{"compound": "aqueous-phase reaction SiH₃-SiH₃ + HF₂⁻ (Si–Si cleavage, Si cluster model)", "system": "with 4 extra explicit water molecules and 1 M etchant, via an associative route", "method": "B3LYP-D4/C-PCM", "remark": "this method missed its lab check", "Gibbs energy rise at 25 °C (between the two points that set ωB97M-V's barrier) [kJ/mol]": 107.0}
{"compound": "Ge–Si bond oxidation by aqueous H₂O₂/HF in the GeH₃-SiH₃ cluster model of SiGe", "system": "nonconcerted oxidation, 3 additional explicit H₂O, 1 M preformed etchant complex", "method": "B3LYP-D4/C-PCM", "remark": "this method missed its lab check; ωB97M-V's barriers for Ge and SiGe are far above those from measured etch rates", "Gibbs energy rise at 25 °C (between the two points that set ωB97M-V's barrier) [kJ/mol]": 122.0}
{"compound": "Si(OSiH₃)₂(OH)-CH₃ + H2O reaction (aqueous, NH₃-assisted, Si-C cleavage, low-k OSG cluster model)", "system": "with 3 extra explicit water molecules and 1 M etchant, via an associative route", "method": "B3LYP-D4/C-PCM", "remark": "this method missed its lab check", "Gibbs energy rise at 25 °C (between the two points that set ωB97M-V's barrier) [kJ/mol]": 181.0}
{"compound": "H₃PO₄-facilitated water attack on cluster-modeled SiGe (Si(GeH₃)₂(OH)-GeH₃) with Si-Ge bond rupture in an aqueous medium", "system": "3 additional explicit water molecules, 1 M etchant, direct pathway without adduct formation", "method": "B3LYP-D4/C-PCM", "remark": "this method missed its lab check; ωB97M-V's barriers for Ge and SiGe are far above those from measured etch rates", "Gibbs energy rise at 25 °C (between the two points that set ωB97M-V's barrier) [kJ/mol]": 103.7}
{"compound": "Si–Ge bond cleavage in SiH(GeH₃)₂-GeH₃ (a cluster model of SiGe) by aqueous F⁻ in the presence of NH₄⁺", "system": "explicit solvation by 3 extra waters, 1 molar etchant in preassociated form, associative channel", "method": "B3LYP-D4/C-PCM", "remark": "this method missed its lab check; ωB97M-V's barriers for Ge and SiGe are far above those from measured etch rates", "Gibbs energy rise at 25 °C (between the two points that set ωB97M-V's barrier) [kJ/mol]": 113.6}
{"compound": "HO₂⁻-mediated cleavage of the Si-N bond of the silicon nitride cluster model Si(NHSiH₃)₂(OH)-NHSiH₃ in water, the O-O bond of HO₂⁻ staying intact", "system": "with 3 extra explicit water molecules and 1 M etchant, via an associative route", "method": "B3LYP-D4/C-PCM", "remark": "this method missed its lab check; ωB97M-V's Si-N barriers are far below those from measured etch rates", "Gibbs energy rise at 25 °C (between the two points that set ωB97M-V's barrier) [kJ/mol]": 70.6}
{"compound": "aqueous cleavage of the Si-O bond of Si(OH)3-OGe(OH)3 (a cluster model of SiGe's oxide) by F⁻ with NH4⁺", "system": "explicit solvation by 3 extra waters, 1 molar etchant in preassociated form, associative channel", "method": "B3LYP-D4/C-PCM", "remark": "this method missed its lab check", "Gibbs energy rise at 25 °C (between the two points that set ωB97M-V's barrier) [kJ/mol]": 42.4}
{"compound": "Y–O bond cleavage in YCl₂(H₂O)-OY(OH)₂(H₂O) (a cluster model of Y₂O₃) by HF together with H₃O⁺ in aqueous solution", "system": "explicit solvation by 3 extra waters, 1 molar etchant in preassociated form, bond from metal to entering group formed first", "method": "B3LYP-D4/C-PCM", "remark": "this method missed its lab check; the metal has fewer neighbors than in many solids, so may react far more easily than its film; the metal may hold too few waters; ωB97M-V's barriers on metals are below measured ones; forms with a further bridge, which can be much lower, were left out", "Gibbs energy rise at 25 °C (between the two points that set ωB97M-V's barrier) [kJ/mol]": 37.8}
{"compound": "breaking of the boron–oxygen bond of B(OH)₂–OSi(OH)₃, a molecular model of borosilicate glass, by the F⁻ anion in water", "system": "with 2 extra explicit water molecules and 1 M etchant, via an associative route", "method": "B3LYP-D4/C-PCM", "remark": "this method missed its lab check", "Gibbs energy rise at 25 °C (between the two points that set ωB97M-V's barrier) [kJ/mol]": 70.7}
{"compound": "the aqueous cleavage of the Si-Ge bond of Si(OH)-Ge at a corner of a ten-atom cage cut from silicon and capped with H, as on a (111) face, with Si elsewhere (a cluster model of SiGe) by HF", "system": "3 further explicit waters, etchant at 1 mol/L, associative path", "method": "B3LYP-D4/C-PCM", "remark": "this method missed its lab check; rough, as its top isn't a saddle; ωB97M-V's barriers for Ge and SiGe are far above those from measured etch rates", "Gibbs energy rise at 25 °C (between the two points that set ωB97M-V's barrier) [kJ/mol]": 79.2}
{"compound": "OH⁻-mediated Si–N bond scission in the SiCN model cluster SiF₃-N(CH₃)₂ in water", "system": "with 3 extra explicit water molecules and 1 M etchant, via an associative route", "method": "B3LYP-D4/C-PCM", "remark": "this method missed its lab check; ωB97M-V's Si-N barriers are far below those from measured etch rates", "Gibbs energy rise at 25 °C (between the two points that set ωB97M-V's barrier) [kJ/mol]": 42.8}
{"compound": "the aqueous oxidation of the Si-C bond of Si(OSiH3)(OH)2-CH3 (a cluster model of a low-k organosilicate) by H2O2", "system": "3 further explicit waters, etchant at 1 mol/L, multistep oxidation", "method": "B3LYP-D4/C-PCM", "remark": "this method missed its lab check", "Gibbs energy rise at 25 °C (between the two points that set ωB97M-V's barrier) [kJ/mol]": 157.7}